HSE06 run on S2 Se2 Ta1 V1, two-dimensional (2D) nanosheet, in the TaNbS2Se2 lattice finished: net moment = 0.31 μB per atom
PET-OMAD-S (machine-learned potential) run on Ga3 N7 Sc3 Y1 (R3m) finished: volume = 10.8 Å³ per atom
PBEsol run on Cu1 In1 Se2 (I4_1/amd) finished: calculated band gap = 0.00 eV [expt.: Cu1 In1 Se2 (chalcopyrite, I-42d): band gap 1.01 eV (300 K)]
HSE06@PBE run on BaSrHf2O6 (P4/mmm), +1.5% biaxial strain in the (001) plane, other dimensions held finished: calculated band gap = 5.36 eV
LDA run on Co2 O1 S1 (R-3m), collinear AFM, moments changing sign from one (0001) plane to the next finished: calculated band gap = 0.00 eV
PET-MAD-S 1.6 (machine-learned potential) run on RbAgS (P4/nmm) finished: elastic constant C44 = 12.87 GPa, Poisson's ratio (Hill average) = 0.292, longitudinal speed of sound in a polycrystal = 3.129 km/s, transverse speed of sound in a polycrystal = 1.695 km/s, elastic Debye temperature = 191.1 K
PET-OMAD-S (machine-learned potential) run on Ta2CS (R-3m), -2.4% biaxial strain in the (10-10) plane finished: energy relative to the unstrained cell = 15.82 meV/atom, mean in-plane stress, positive in tension = -7.864 GPa
PBEsol run on cubic SrTiO3, +1.5% [110]/[001] shear strain (remark: doubtful) finished: lowest optical phonon at the zone centre (negative if imaginary) = -83.66 cm⁻¹